Crystal; Symmetry; Method; Result
Mg7Sn8GeF48; R-3; DFT-r2SCAN; net spin moment 0.00 μB per atom
Zr4Al3C5Bi2; No. 160; DFT-r2SCAN; V/N 15.9 A^3/atom